Simulation summary

1. Mo at the (11-21)[1-100] symmetric tilt grain boundary in hcp Ru, substituting for Ru on the boundary plane, one solute atom per 0.84 nm²: r2SCAN meta-GGA (remark: this method missed its lab check) solute segregation energy, referenced to a substitutional site in bulk Ru (negative values favour segregation) -0.13 eV
2. Ta at the coincidence interface of Ru(0001) with TiN(001), one solute atom per 1.01 nm², matched at 16:11 surface cells, rotated by 4.3°, TiN strained by 3.1% and -0.2%: RPBE (remark: not checked against measurements; an idealized interface, with no sites tried inside the TiN) segregation energy at the most stable site, relative to a substitutional site in bulk Ru (negative = favorable segregation) -0.64 eV